DFT results

crystal & symmetry & system & method & result \\
\hline
(010) TiNbO4 surface & Pnc2, No. 30 & film 7.0 angstroms in thickness & GGA-PBEsol & specific surface energy 1.26 J/m² \\
ordered RuCl1.5Br1.5 & Amm2, No. 38 & point defect Fe_Ru, substitution level 1/8 & rVV10 & net spin magnetization integrated over the cell 2.766 Bohr magnetons; highest spin moment of any atom 3.503 Bohr magnetons \\